DFT results

RbSrCl3 [P4/mbm]
functional: PBEsol+D3(BJ)
E$_f$: -2.60 eV/atom

(100) Sn$_2$Ru$_2$Mg surface [P4/mbm, No. 127], 7.4 Å film
functional: TM
DOS near E$_F$ (about ±0.2 eV): 1.077 states/eV per atom

(111) V surface [Im$\bar{3}$m, No. 229], 12.0 Å film
functional: HSE12
DOS near E$_F$ (about ±0.2 eV): 0.905 states/eV per atom

CaZnIn2N2 [Imma]
functional: PET-OMAD-S (machine-learned potential)
E$_f$: -0.08 eV/atom

Nb4AlC3 [P63/mmc]
functional: WC+SOC
DOS near E$_F$ (about ±0.4 eV): 0.320 states/eV per atom

(100) Sc$_5$SbSe$_5$ surface [C2/m, No. 12], 5.8 Å film
functional: HSE06 hybrid DFT
remark: doubtful: it includes the strain energy of another functional's geometry
surface energy: 1.36 J/m²

Al$_{16}$Ir$_7$Ti$_6$ [Fm$\bar{3}$m, No. 225]
functional: DFT (PBEsol)
DOS near E$_F$ (about ±0.4 eV): 0.551 states/eV per atom

BaLa2Co [P-3m1]
functional: MACE-MPA-0 (machine-learned potential)
G$_{Hill}$: 4.57 GPa
Hill Young's modulus E$_H$: 12.76 GPa
C$_{11}$: 39.64 GPa
C$_{12}$: 20.14 GPa
C$_{13}$: 10.79 GPa
C$_{33}$: 27.27 GPa

Ni$_2$Mg [Fd$\bar{3}$m, No. 227], cobalt at the nickel position ($\mathrm{Co_{Ni}}$), 1 in 16
functional: HSEsol
remark: doubtful
total spin magnetic moment of the cell: 9.743 Bohr magnetons

(100) ScNaK$_2$F$_6$ surface [I4/m, No. 87], 11.9 Å film
functional: optPBE-vdW
remark: doubtful: it includes the strain energy of another functional's geometry
surface energy: 0.74 J/m²

(100) ZnBeS$_2$ surface [Pna2$_1$, No. 33], 15.5 Å film
functional: SCAN+rVV10
electron affinity: 2.86 eV

Sr2Sb2O7 [Cmc21]
functional: SevenNet-l3i5 (machine-learned potential)
θ$_D$ from elastic constants: 449.2 K